First-principles data

With PBEsol on r²SCAN geometries, we obtain for interstitial O (1.7 Å into the amorphous HfO2 from the electrode's outer plane; nearest its centre are O at 0.0 Å, Ti at 1.9 Å and Hf at 2.0 Å) in a stack of non-crystalline HfO2 confined between the (001) faces of two TiN electrodes (remark: atoms' shifts narrowly missed their lab check; one small model of the interface; the stack has a lower, rebuilt form; includes a wider rearrangement of the stack; atoms move off their sites) an initial-state shift in the 1s binding energy of one nitrogen atom caused by the defect centered 2.8 Å away of -0.22 eV, an initial-state shift in the 1s binding energy of one oxygen atom caused by the defect centered 2.8 Å away of -0.11 eV, a defect-induced initial-state O 1s binding-energy shift for one atom 3.0 Å from the defect center (lower-valued of 2 site types at that distance) of -0.27 eV, a defect-induced chemical shift of the oxygen 1s binding energy (initial state, one atom, higher-valued of 2 environments at 3.0 Å from the defect centre) of 0.06 eV, an initial-state shift in the 1s binding energy of one nitrogen atom caused by the defect centered 3.0 Å away of -0.01 eV and an initial-state shift in the 2p binding energy of one titanium atom caused by the defect centered 3.2 Å away of 0.14 eV.
Calculations on a Si dangling bond (backed by three Si, a centre of the Pb family) (charge -1; 1.0 Å into the Si from the interface; nearest its centre are Si at 0.0 Å, Si at 2.3 Å and Si at 2.4 Å) in a stack of (001) silicon with a nitrided SiO2 dielectric with PBEsol on HSE06 geometries (remark: atoms' shifts narrowly missed their lab check; one small model of the interface) yield an initial-state shift in the 1s binding energy of one nitrogen atom caused by the defect centered 3.2 Å away of -0.58 eV, an initial-state shift in the 1s binding energy of one oxygen atom caused by the defect centered 3.5 Å away of -0.50 eV, an initial-state shift in the 1s binding energy of one nitrogen atom caused by the defect centered 3.5 Å away of -0.44 eV, an initial-state ΔBE(Si 2p) due to the defect (avg. of 2 atoms, 3.6 Å from defect center) of -0.36 eV, an initial-state shift in the 2p binding energy of one silicon atom caused by the defect centered 3.7 Å away of -0.36 eV and an initial-state shift in the 1s binding energy of one nitrogen atom caused by the defect centered 3.7 Å away of -0.47 eV.
Calculations on interstitial H (charge +1; 5.2 Å into the GaN from the interface at the N face (000-1) of GaN; nearest its centre are H at 0.0 Å, N at 1.0 Å and Ga at 2.0 Å) in a stack of SiO2/GaN stack with interfaces on the polar GaN faces with PBEsol on HSE06 geometries (remark: atoms' shifts narrowly missed their lab check; one small model of the interface) yield an initial-state shift in the 1s binding energy of one nitrogen atom caused by the defect centered 1.0 Å away of 0.65 eV, an initial-state shift in the 2p binding energy of one gallium atom caused by the defect centered 2.0 Å away of 1.01 eV, an initial-state ΔBE(Ga 2p) due to the defect (avg. of 3 atoms, 2.4 Å from defect center) of 0.33 eV, an initial-state shift in the 1s binding energy of one nitrogen atom caused by the defect centered 2.6 Å away of 0.52 eV, an initial-state ΔBE(N 1s) due to the defect (avg. of 2 atoms, 2.7 Å from defect center) of 0.47 eV and an initial-state ΔBE(N 1s) due to the defect (avg. of 2 atoms, 3.2 Å from defect center) of 0.29 eV.
With PBEsol on HSE06 geometries, we obtain for an N dangling bond (backed by two Si) (charge +1; 0.7 Å into the Si from the interface; nearest its centre are N at 0.0 Å, Si at 1.7 Å and Si at 1.8 Å) in a stack of Si(001) with an overlayer of Si3N4 (remark: atoms' shifts narrowly missed their lab check; one small model of the interface) an initial-state shift in the 1s binding energy of one nitrogen atom caused by the defect centered 0.0 Å away of 0.93 eV, an initial-state shift in the 2p binding energy of one silicon atom caused by the defect centered 1.7 Å away of 1.13 eV, an initial-state shift in the 2p binding energy of one silicon atom caused by the defect centered 1.8 Å away of 0.66 eV, an initial-state shift in the 2p binding energy of one silicon atom caused by the defect centered 1.9 Å away of 1.37 eV, an initial-state shift in the 1s binding energy of one nitrogen atom caused by the defect centered 2.6 Å away of 0.12 eV and an initial-state shift in the 1s binding energy of one nitrogen atom caused by the defect centered 2.9 Å away of 0.56 eV.
Calculations on interstitial H (charge +1; 5.4 Å into the Al0.25Ga0.75N from the interface at the Ga face (0001) of GaN; nearest its centre are H at 0.0 Å, N at 1.0 Å and Ga at 1.9 Å) in a stack of epitaxial Al0.25Ga0.75N constrained to the in-plane lattice of its GaN(0001) substrate with PBEsol on HSE06 geometries (remark: atoms' shifts narrowly missed their lab check; one small model of the interface; the alloy is an ordered stand-in) yield an initial-state shift in the 1s binding energy of one nitrogen atom caused by the defect centered 3.2 Å away of 0.31 eV, an initial-state ΔBE(N 1s) due to the defect (avg. of 5 atoms, 3.3 Å from defect center) of 0.31 eV and an initial-state ΔBE(Ga 2p) due to the defect (avg. of 2 atoms, 3.4 Å from defect center) of 0.34 eV.
Calculations on an N vacancy (charge 0; spin moment 1 μB; 5.1 Å into the amorphous Si3N4 from the interface at the Ga face (0001) of GaN; nearest its centre are Si at 1.4 Å, Si at 2.0 Å and N at 2.6 Å) in a stack of Si3N4/GaN stack with interfaces on the polar GaN faces with PBEsol on HSE06 geometries (remark: atoms' shifts narrowly missed their lab check; one small model of the interface; includes a wider rearrangement of the stack; atoms move off their sites) yield an initial-state shift in the 1s binding energy of one nitrogen atom caused by the defect centered 3.2 Å away of -0.41 eV, an initial-state shift in the 1s binding energy of one nitrogen atom caused by the defect centered 3.3 Å away of -0.30 eV, an initial-state shift in the 2p binding energy of one silicon atom caused by the defect centered 3.3 Å away of -0.46 eV and an initial-state shift in the 2p binding energy of one silicon atom caused by the defect centered 3.4 Å away of 0.16 eV.
With PBEsol on HSE06 geometries, we obtain for an N vacancy (charge -1; 5.8 Å into the amorphous Si3N4 from the interface; nearest its centre are Si at 1.1 Å, Si at 1.7 Å and Si at 1.8 Å) in a stack of SiO2/Si3N4 stack (remark: atoms' shifts narrowly missed their lab check; one small model of the interface) an initial-state shift in the 1s binding energy of one nitrogen atom caused by the defect centered 3.2 Å away of -0.67 eV, a defect-induced initial-state N 1s binding-energy shift for one atom 3.4 Å from the defect center (lower-valued of 2 site types at that distance) of -0.80 eV, a defect-induced chemical shift of the nitrogen 1s binding energy (initial state, one atom, higher-valued of 2 environments at 3.4 Å from the defect centre) of -0.41 eV, an initial-state shift in the 2p binding energy of one silicon atom caused by the defect centered 3.4 Å away of -0.50 eV and an initial-state shift in the 1s binding energy of one nitrogen atom caused by the defect centered 3.5 Å away of -2.43 eV.
Calculations on an O vacancy (charge 0; 4.8 Å into the amorphous Si4O5N2 from the interface; nearest its centre are Si at 1.4 Å, Si at 1.4 Å and O at 2.4 Å) in a stack of Si(001) with an overlayer of Si4O5N2 with PBEsol on HSE06 geometries (remark: atoms' shifts narrowly missed their lab check; one small model of the interface) yield an initial-state shift in the 1s binding energy of one nitrogen atom caused by the defect centered 3.1 Å away of 0.02 eV, an initial-state shift in the 2p binding energy of one silicon atom caused by the defect centered 3.2 Å away of -0.04 eV, an initial-state shift in the 1s binding energy of one oxygen atom caused by the defect centered 3.2 Å away of 0.01 eV, an initial-state shift in the 1s binding energy of one oxygen atom caused by the defect centered 3.3 Å away of -0.02 eV, an initial-state shift in the 2p binding energy of one silicon atom caused by the defect centered 3.3 Å away of -0.03 eV and an initial-state shift in the 1s binding energy of one oxygen atom caused by the defect centered 3.5 Å away of -0.04 eV.
With PBEsol on HSE06 geometries, we obtain for an N vacancy (charge +3; 1.8 Å into the amorphous Si3N4 from the interface at the N face (000-1) of Al0.25Ga0.75N; nearest its centre are Si at 2.1 Å, N at 2.7 Å and N at 2.7 Å) in a stack of Si3N4 on the polar faces of Al0.25Ga0.75N (remark: atoms' shifts narrowly missed their lab check; one small model of the interface) an initial-state shift in the 1s binding energy of one nitrogen atom caused by the defect centered 3.1 Å away of 0.98 eV, an initial-state shift in the 2p binding energy of one silicon atom caused by the defect centered 3.1 Å away of 1.03 eV, a defect-induced N 1s BE shift without final-state effects (one atom 3.2 Å from the defect center, 3rd highest signed value of the 3 site types there) of 0.80 eV, a defect-induced ΔEB(N 1s) (initial state, one atom 3.2 Å from the defect center, 2nd highest of 3 distinct values there) of 1.29 eV, an initial-state N 1s core-level shift (CLS) in binding energy due to the defect for a single atom at 3.2 Å from its centre (highest in value of 3 inequivalent sites there) of 1.54 eV and an initial-state shift in the 2p binding energy of one gallium atom caused by the defect centered 3.2 Å away of 1.09 eV.
Calculations on O on N's site (1.1 Å into the electrode from the electrode's outer plane that the polarization points towards; nearest its centre are O at 0.0 Å, Ti at 2.1 Å and Ti at 2.1 Å) in a stack of orthorhombic Hf0.5Zr0.5O2 between TiN(111) electrodes with 5.6 more O per nm² with PBEsol on r²SCAN geometries (remark: atoms' shifts narrowly missed their lab check; one small model of the interface; the oxide has a head-to-head domain wall) yield a mean initial-state N 1s core-electron binding energy shift (ΔCEBE) induced by the defect on 3 atoms lying 3.0 Å from its centre, the higher in value of 2 classes at that radius of 0.11 eV.
With PBEsol on HSE06 geometries, we obtain for an N vacancy (charge +3; 1.5 Å into the Al0.25Ga0.75N from the interface at the Ga face (0001) of Al0.25Ga0.75N; nearest its centre are O at 0.1 Å, Ga at 1.9 Å and Al at 2.0 Å) in a stack of Al2O3 layer on the (0001) surface of Al0.25Ga0.75N (remark: atoms' shifts narrowly missed their lab check; one small model of the interface; the glass has partly ordered; includes a wider rearrangement of the stack; atoms move off their sites) a defect-induced chemical shift of the nitrogen 1s binding energy (initial state, one atom, higher-valued of 2 environments at 3.2 Å from the defect centre) of 1.37 eV, an initial-state shift in the 1s binding energy of one nitrogen atom caused by the defect centered 3.3 Å away of 0.97 eV, an initial-state shift in the 1s binding energy of one oxygen atom caused by the defect centered 3.3 Å away of 0.73 eV and an initial-state shift in the 2p binding energy of one gallium atom caused by the defect centered 3.7 Å away of 0.61 eV.